First-principles data

According to DFT-PBEsol, orthorhombic CaCl₂ (space group Pnnm, no. 58) has a D_calc of 2.221 g/cm³, a ⟨d_NN⟩ of 2.716 Å, a unit-cell edge length a of 6.296 Å, a b-axis length of 6.382 Å, a unit-cell edge length c of 4.130 Å and an average Cl-site bond length (3 nearest neighbors) of 2.718 Å. Experimentally, it has a density of 2.15 g/cm³ (hydrophilite) and a = 6.24, c = 4.2 Å (on the paper's own axes).
According to DFT-PBEsol, Mg4CdCoO6 (space group P-3m1) has a D_calc of 5.107 g/cm³, a ⟨d_NN⟩ of 2.122 Å, a unit-cell edge length a of 3.020 Å, a unit-cell edge length c of 15.00 Å and an average Co-site bond length (6 nearest neighbors) of 2.131 Å.
According to DFT-PBE, ZrHf3O8 (space group Cm) has a D_calc of 7.074 g/cm³, a ⟨d_NN⟩ of 2.003 Å, a unit-cell edge length a of 13.22 Å, a b-axis length of 3.985 Å, a unit-cell edge length c of 7.037 Å and an interaxial angle β in the conventional cell of 107.2 deg.
According to rev-vdW-DF2, BaH₂InN (space group P6̄m2, no. 187) has a D_calc of 4.045 g/cm³, a ⟨d_NN⟩ of 2.347 Å, a unit-cell edge length a of 3.692 Å, a unit-cell edge length c of 9.324 Å and an average Ba-site bond length (6 nearest neighbors) of 2.490 Å.
According to PBE+D3(BJ), Sb₂Te₃ (space group R3̄m, no. 166) has a D_calc of 6.638 g/cm³, a ⟨d_NN⟩ of 3.036 Å, a unit-cell edge length a of 4.277 Å, a unit-cell edge length c of 29.67 Å and an average Sb-site bond length (6 nearest neighbors) of 3.079 Å. Experiment gives Sb2Te3 (R-3m) a density of 6.47 g/cm³ (trigonal) and a = 4.25, c = 30.3 Å (tetradymite, 298 K).
According to PBE+D3(BJ), H₂NbS₆Ta (space group R3, no. 146) has a D_calc of 4.841 g/cm³, a ⟨d_NN⟩ of 1.964 Å, a unit-cell edge length a of 5.771 Å, a unit-cell edge length c of 16.71 Å and a mean distance between the S site and its first-shell neighbors of 1.847 Å.
According to DFT-PBEsol, Co₃NiSi₈ (space group Cmmm, no. 65) has a D_calc of 5.067 g/cm³, a ⟨d_NN⟩ of 2.295 Å, a unit-cell edge length a of 7.539 Å, a b-axis length of 10.65 Å, a unit-cell edge length c of 3.758 Å and an average Ni-site bond length (8 nearest neighbors) of 2.328 Å.
At the DFT-r2SCAN level, CdMg₆Se₃Te₄ (space group R3m, no. 160) shows a D_calc of 3.900 g/cm³, a ⟨d_NN⟩ of 2.673 Å, a unit-cell edge length a of 4.420 Å, a unit-cell edge length c of 75.92 Å and an average Mg-site bond length (4 nearest neighbors) of 2.697 Å.
At the DFT-PBEsol level, AgCuI₃K (space group Pmm2, no. 25) shows a D_calc of 5.052 g/cm³, a ⟨d_NN⟩ of 2.833 Å, a unit-cell edge length a of 4.317 Å, a b-axis length of 4.339 Å, a unit-cell edge length c of 10.37 Å and an average Cu-site bond length (4 nearest neighbors) of 2.595 Å.
At the DFT-PBE level, Pb2RuNbO6 (space group P4/mmm) shows a D_calc of 8.879 g/cm³, a ⟨d_NN⟩ of 2.146 Å, a unit-cell edge length a of 4.053 Å, a unit-cell edge length c of 8.020 Å and an average Pb-site bond length (12 nearest neighbors) of 2.862 Å.
At the DFT-PBEsol level, O₇P₂Si (space group P2₁/c, no. 14) shows a D_calc of 3.539 g/cm³, a ⟨d_NN⟩ of 1.548 Å, a unit-cell edge length a of 4.318 Å, a b-axis length of 7.168 Å, a unit-cell edge length c of 6.307 Å and an interaxial angle β in the conventional cell of 103.8 deg. Measurements on it find a density of 3.046 g/cm³ (AIII, monoclinic, single crystal, X-ray density, X-ray diffraction).
At the DFT-PBE level, AgLaOS (space group P4/nmm, no. 129) shows a D_calc of 6.448 g/cm³, a ⟨d_NN⟩ of 2.537 Å, a unit-cell edge length a of 4.087 Å, a unit-cell edge length c of 9.091 Å and an average Ag-site bond length (4 nearest neighbors) of 2.690 Å. In the lab, AgLaOS (P4/nmm) shows a density of 6.3 g/cm³ (directly measured, not from X-ray cell, measured density) and a = 4.05, c = 9.039 Å (X-ray diffraction).
According to DFT-PBEsol, CaSrTi2O6 (space group P4/mmm) has a D_calc of 4.575 g/cm³, a ⟨d_NN⟩ of 2.088 Å, a unit-cell edge length a of 3.871 Å, a unit-cell edge length c of 7.738 Å and an average Ti-site bond length (6 nearest neighbors) of 1.935 Å.
At the rev-vdW-DF2 level, InBNP (space group P3m1) shows a D_calc of 4.764 g/cm³, a ⟨d_NN⟩ of 2.123 Å, a unit-cell edge length a of 2.692 Å, a unit-cell edge length c of 9.474 Å and an average In-site bond length (9 nearest neighbors) of 2.799 Å.
At the DFT-r2SCAN level, Bi₂HgO₆ (space group P4₂/mnm, no. 136) shows a D_calc of 9.176 g/cm³, a ⟨d_NN⟩ of 2.139 Å, a unit-cell edge length a of 4.998 Å, a unit-cell edge length c of 10.36 Å and an average Hg-site bond length (6 nearest neighbors) of 2.297 Å.
At the DFT-PBEsol level, MnSe (space group P6₃/mmc, no. 194) (remark: not the ground state) shows a D_calc of 6.440 g/cm³, a ⟨d_NN⟩ of 2.589 Å, a unit-cell edge length a of 3.761 Å, a unit-cell edge length c of 5.636 Å and an average Mn-site bond length (6 nearest neighbors) of 2.589 Å. Experiment gives MnSe (Fm-3m) a density of 5.59 g/cm³.